DFT results

With r²SCAN+rVV10, we obtain for a neutral Cr-on-Ga antisite (Cr(Ga)) in GaCr4Nb [F-43m] (24 atoms per supercell) a near-Fermi-level density of states (DOS, window half-width ≈ 0.4 eV) of 0.690 states/eV per atom, a spin polarization near the Fermi level of 14.34 %, a M_tot per cell of 2.161 μ_B and a highest spin moment of any atom of 2.684 μ_B.
With HSE06, we obtain for Au6BaGe [R-3m] a computed E_gap of 0.0 eV.